DFT results

Q: What does SevenNet-0 (machine-learned potential) give for a (11-20)-oriented surface of GaInSb2 (gallium indium antimonide) (P3m1) (4.4 Å slab)?
A: The γ_surf is 0.26 J m-2.